DFT results

Within GW (G0W0 from PBE), HCdOF [P6₃mc] is found to have a calculated smallest direct gap of 4.230 eV.
Within PBEsol, gamma-Ca₂SiO₄ (-4.5% (001) biaxial strain, out-of-plane dimension fixed) is found to have a mean electron mass of 0.59 electron masses.